Within PBEsol ΔSCF on r2SCAN+rVV10 geometries, a surface O atom (bonded to Hf, and to Si of the adsorbate; accepting an H bond from O; level with the adsorbate-free surface's top heavy atom) beside reacted SiH3Cl (split into SiH3 (on O) and Cl (on Hf)) on amorphous HfO2 bearing 6.7 OH groups per square nanometer (coverage 0.84 per nm²) (remark: its lab check passed, but had no case like this; one small patch, and a learned potential made the glass; other products may be lower) is found to have an O 1s core-level binding energy (CLBE, from the surface's pre-adsorption vacuum level, aligned to one measured peak) of 535.85 eV and an O 1s relative binding energy (substrate line set to zero) of 1.33 eV.